We ran DFT-PBEsol on C3 Pb1 Si2 [P3m1] and found that its lattice constant a is 3.284 Å, its lattice constant c is 8.168 Å, its density is 6.516 g/cm³ and its mean distance to the nearest neighbour is 1.928 Å. When SrHfP2 [R-3m] is calculated with SevenNet-l3i5 (machine-learned potential), the elastic constant C44 is 53.53 GPa. We ran PET-OMat-S (machine-learned potential) on Ag2 Co1 Cu1 [R3m] (-3% [0001] uniaxial strain) and found that its energy relative to the unstrained cell is 6.038 meV/atom and its uniaxial stress, positive in tension is -4.411 GPa. We ran MACE-MPA-0 (machine-learned potential) on Hf1 Se6 Te2 W3 [P3m1] (remark: doubtful: it includes the strain energy of another functional's geometry) and found that its formation energy is -0.54 eV per atom.